{"compound": "cadmium mercury zinc sulfide CdHg2ZnS4", "space_group": "P1, No. 1", "method": "hybrid DFT (HSE06)", "calculated band gap [eV]": 1.35}
{"compound": "Pb5Se4Te", "space_group": "P3m1, No. 156", "system": "using the Hg5Se4Te cell parameters", "method": "hybrid DFT (HSE06)", "calculated band gap [eV]": 0.00}
{"compound": "C8H7BrO2Ru", "space_group": "P-1, No. 2", "system": "6 GPa", "method": "HSEsol", "calculated band gap [eV]": 3.54}
{"compound": "TiSi2O6", "space_group": "C2", "system": "+1.8% shear strain between [001] and [010]", "method": "DFT (LDA)", "calculated band gap [eV]": 4.24}
{"compound": "C10H10Br2N2", "space_group": "P-1", "system": "at 4 GPa", "method": "HISS", "calculated band gap [eV]": 2.06}
{"compound": "C10H12N2", "space_group": "P2_1/c, No. 14", "method": "CAM-B3LYP", "calculated band gap [eV]": 8.02}
{"compound": "yttrium copper oxide Y3CuO6", "space_group": "P-1, No. 2", "method": "PBEsol+DMFT", "calculated band gap [eV]": 1.28}
{"compound": "post-perovskite ZnGeO3", "method": "hybrid DFT (HSE06)", "remark": "doubtful", "calculated band gap [eV]": 3.55}
{"compound": "zinc chloride ZnCl2", "system": "sheet", "method": "DFT (r2SCAN)", "calculated band gap [eV]": 5.35}
{"compound": "Cd3MgS2Te2", "space_group": "Pmm2, No. 25", "system": "(100) biaxial strain, ε∥ = +1.6%, ε⊥ = 0", "method": "DFT (r2SCAN)", "calculated band gap [eV]": 1.23}
{"compound": "silver fluoride AgF", "system": "sheet", "method": "hybrid DFT (HSE06)", "calculated band gap [eV]": 1.65}
{"compound": "C4H5NO4Te", "space_group": "P-1, No. 2", "method": "r²SCAN+D3(BJ)", "calculated band gap [eV]": 1.71}